Simulation summary

Calculations on tetragonal AlFeLi$_2$O$_4$ in I$\bar{4}$2m, #121 with r2SCAN meta-GGA yield a net magnetization of 0.00 Bohr magnetons per atom.